{"formula": "Ta2Nb2NiPd", "sg": "P4mm", "xc": "r2SCAN meta-GGA", "remark": "doubtful: the k-mesh, or the interpolation on it, may be too coarse", "highest zone-centre vibration of the computed cell [cm⁻¹]": 250.8}
{"formula": "CaHfO3", "sg": "Cmcm", "xc": "HSE06 hybrid DFT", "highest zone-centre vibration of the computed cell [cm⁻¹]": 743.5}
{"formula": "Na4AgF4Br", "sg": "Cm", "xc": "PET-MAD-S 1.6 (machine-learned potential)", "highest zone-centre vibration of the computed cell [cm⁻¹]": 357.3}
{"formula": "L12 PtAu3", "xc": "PET-OMAD-S (machine-learned potential)", "highest zone-centre vibration of the computed cell [cm⁻¹]": 167.8}
{"formula": "PdIn2", "sg": "Fm-3m", "xc": "DFT (PBEsol)", "highest zone-centre vibration of the computed cell [cm⁻¹]": 172.5, "Poisson's ratio (Hill average)": 0.366, "longitudinal speed of sound in a polycrystal [km/s]": 3.833, "transverse speed of sound in a polycrystal [km/s]": 1.760, "elastic Debye temperature [K]": 212.6}
{"formula": "GaTe", "sg": "Cm", "xc": "r2SCAN+D3(BJ)", "highest zone-centre vibration of the computed cell [cm⁻¹]": 293.5}
{"formula": "ordered Ga0.75Al0.25P0.5As0.5", "sg": "Cm", "xc": "DFT (PBEsol)", "highest zone-centre vibration of the computed cell [cm⁻¹]": 426.8}
{"formula": "TaVO5", "sg": "P-1", "xc": "DFT (PBEsol)", "highest zone-centre vibration of the computed cell [cm⁻¹]": 938.2, "energy of mixing from Ta2O5 and V2O5 in the C2/c structure [meV/atom]": 21.50}
{"formula": "SrAlGaPo4", "sg": "I222", "xc": "DFT (PBEsol)", "highest zone-centre vibration of the computed cell [cm⁻¹]": 278.6, "energy of mixing from SrAl2Po4 and SrGa2Po4 in the I422 structure [meV/atom]": 2.022}
{"formula": "Be4Te3Se", "sg": "Amm2", "xc": "DFT (PBEsol)", "highest zone-centre vibration of the computed cell [cm⁻¹]": 527.3, "energy of mixing from BeSe and BeTe in the P42/mnm structure [meV/atom]": 24.05}
{"formula": "Mn3HgTe4", "sg": "P1", "case": "+3% axial strain in the [010] direction", "xc": "DFT (PBEsol)", "highest zone-centre vibration of the computed cell [cm⁻¹]": 203.2, "largest spin moment on one atom [μB]": 4.196, "energy relative to the unstrained cell [meV/atom]": 3.813, "uniaxial stress, positive in tension [GPa]": 1.379}
{"formula": "Cs3Au2Cl2Br3", "sg": "I4/mmm", "xc": "r2SCAN+D4", "highest zone-centre vibration of the computed cell [cm⁻¹]": 178.6}
{"formula": "MgInIBrCl", "sg": "Pmmm", "xc": "BEEF-vdW", "highest zone-centre vibration of the computed cell [cm⁻¹]": 295.1}
{"formula": "Fe2Zn2OSe3", "sg": "C222", "case": "lattice fixed to that of Fe2Zn2OTe3", "xc": "PET-OMat-S (machine-learned potential)", "highest zone-centre vibration of the computed cell [cm⁻¹]": 300.9}
{"formula": "LiFeF4", "sg": "Cmmm", "case": "ε = +1.6% along [100], all other strain components zero", "xc": "r2SCAN meta-GGA", "highest zone-centre vibration of the computed cell [cm⁻¹]": 530.7, "largest spin moment on one atom [μB]": 4.123, "energy relative to the unstrained cell [meV/atom]": 1.486, "uniaxial stress, positive in tension [GPa]": 2.678}
{"formula": "Rb2MnGeS4", "sg": "I-42m", "xc": "r2SCAN meta-GGA", "highest zone-centre vibration of the computed cell [cm⁻¹]": 385.8, "largest spin moment on one atom [μB]": 4.409}